Task: estimate the r²SCAN result for Cu2Li [No. 191].
Answer: orientation-averaged ρλ product 8.327 10⁻¹⁶ Ω m², bulk resistivity × MFP, basal plane 9.206 10⁻¹⁶ Ω m², product of resistivity and electron mean free path along the c direction 6.992 10⁻¹⁶ Ω m² and Voigt-Reuss-Hill Poisson ratio ν_VRH 0.377